First-principles data

1. tetragonal PbCaSe2 (space group P4/mmm): vdW-DF-C09 (remark: doubtful) energy of mixing from CaSe and PbSe in the Fm-3m structure 15.85 meV/atom